| Crystal | Case | Functional | Remark | Result |
|---|---|---|---|---|
| Mn6 cluster adsorbed on clean MgO(100) | lowest in energy among the heaped or upright isomers | r2SCAN+rVV10 | - | shortest intracluster Mn–Mn distance 2.53 Å; shortest adsorbate–O(surface) distance 2.02 Å; overall charge state of the cluster from Bader charge analysis -0.14 e; Σm_Hirshfeld over the cluster atoms (spin only) 0.6 Bohr magnetons; cluster–support adhesion energy, E_adh (gas-phase cluster fixed in the adsorbed geometry as reference, positive for binding) 3.99 eV |
| Mn 4-atom cluster on α-cristobalite SiO2(101) with 4.9 F per square nanometre | lowest in energy among the flat-lying isomers | r2SCAN+rVV10 | the flat form isn't level | shortest intracluster Mn–Mn distance 2.56 Å; shortest adsorbate–F(surface) distance 2.03 Å; overall charge state of the cluster from Bader charge analysis 1.37 e; Σm_Hirshfeld over the cluster atoms (spin only) 0.0 Bohr magnetons; cluster–support adhesion energy, E_adh (gas-phase cluster fixed in the adsorbed geometry as reference, positive for binding) 1.44 eV |